Calculated properties

formula & symmetry & case & functional & median free path ℓ of the phonons that carry heat [nm] & median group velocity of heat-carrying phonons [km s⁻¹] & median relaxation time of heat-carrying phonons [ps] \\
\hline
In2 Ni1 Se4 & P1 & temp. 300 K & r²SCAN+rVV10 & 30 & 1.8 & 15 \\